First-principles data

Task: estimate the revPBE result for a sheet of VOCl.
Answer: N(E) within ~0.4 eV of EF 0.728 states/eV per atom, spin polarization P close to the Fermi level 99.63 % and largest on-site spin moment 1.497 μB

Task: estimate the GGA-PBEsol result for Cs2BrCl (11-20) (space group #166) (d_slab = 7.5 Å).
Answer: IP 5.24 eV

Q: What does WC give for Sr3As4 (010) (space group #43) (d_slab = 8.9 Å)?
A: The electron affinity (EA) is 2.61 eV.

Q: What does GGA-PBEsol give for MgCd4HgSe6 (space group Cm)?
A: The effective mass of electrons is 0.06 m_e.

Task: estimate the SevenNet-l3i5 (machine-learned potential) result for B2 NiAl (110) (space group #221) (d_slab = 8.2 Å).
Answer: E_surf 1.48 J/m^2

Q: What does MACE-MPA-0 (machine-learned potential) give for a neutral I-on-Ti antisite in alpha-TiNI (space group Pmmn) (24-atom cell, from the pure elements) (remark: doubtful: it includes the strain energy of another functional's geometry)?
A: The formation energy is 8.87 eV.

Q: What does HSE06@PBE give for CaCN2 (11-20) (space group #166) (d_slab = 5.6 Å)?
A: The theoretical energy gap is 3.50 eV.

Q: What does GGA-PBE give for Al2NP (11-20) (space group #156) (d_slab = 3.5 Å)?
A: The electron affinity (EA) is 2.99 eV.

Task: estimate the r²SCAN+D3(BJ) result for a two-dimensional (2D) nanosheet of 3R-MoSe2 (1-layer slab).
Answer: effective mass of electrons 0.50 m_e

Task: estimate the GGA-PBEsol result for Zr3C2N (10-10) (space group #182) (d_slab = 14.6 Å).
Answer: N(E) within ~0.2 eV of EF 0.415 states/eV per atom

Task: estimate the GGA-PBEsol result for a two-dimensional (2D) nanosheet of Al5In3Ga4Te2Se10.
Answer: mixing energy relative to isostructural In4Ga2TeSe5 and Al4Ga2TeSe5 sheets -1.102 meV per atom

Q: What does PBE+D3(BJ) give for a two-dimensional (2D) nanosheet of BiSbSe3 (space group #12) (thickness of 2 layers)?
A: The mean nearest-neighbour distance is 2.699 Å, the vertical distance between the top and bottom atoms is 16.10 Å and the average interlayer spacing is 9.202 Å.

Q: What does MACE-MPA-0 (machine-learned potential) give for In2CO (11-20) (space group #160) (d_slab = 3.7 Å)?
A: The E_surf is 0.77 J/m^2.

Q: What does r²SCAN give for Ni4AuCuSn2 (space group #166)?
A: The formation energy from the elements is -0.07 eV per atom.

Task: estimate the rSCAN result for a sheet of BiSbSeTe2 (space group C2/m) (2 layers).
Answer: IP 5.05 eV

Q: What does GGA-PBE give for Ta substituting for Nb in NbW2CN2 (space group P3m1) (1 in 4)?
A: The unit-cell parameter a is 2.926 Å, the c-axis lattice parameter is 8.626 Å, the average nearest-neighbor distance at the 6-coordinate dopant site is 2.265 Å and the relative change in mean atomic volume is 0.018 %.